Computed values

When the Ag_Bi (q = 0) defect in triclinic YAg₉Bi₂ intermetallic (space group P1̄) (36-atom cell, from the pure elements) is calculated with DFT (r2SCAN), the E_f is 0.3 eV.